Computed values

| Compound | Space group | Theory | Magnitude of the Sc quadrupole coupling constant [MHz] | Highest nuclear quadrupole resonance frequency of scandium [MHz] |
|---|---|---|---|---|
| monoclinic BiScS3 | P2_1/m, no. 11 | r2SCAN+rVV10 | 4.41 | 0.858 |